First-principles data

Calculations on In2Mg in Immm, #71 with r²SCAN yield a DOS at the Fermi level of 0.37 per eV per atom.

With r²SCAN+rVV10, we obtain for SnNp2Cs2Se6 in C2/m, #12 an electron density-of-states effective mass of 22 m_e, a 300 K effective density of conduction-band states NC of 2.6e+21 per cm³, an energy of the next same-spin conduction band above the lowest conduction band of 0.00 eV, a hole mass of 4.7 m_e, a valence-band density-of-states effective mass of 6.4 m_e and a NV (300 K) of 4e+20 per cm³.

Calculations on AlGaPt2Ta2 in Pm, #6 with r²SCAN yield a formation energy per atom of -0.74 eV per atom.

With HSE06, we obtain for Ca2BeSi2O7 in P-421m a calculated VBM–CBM gap of 6.89 eV.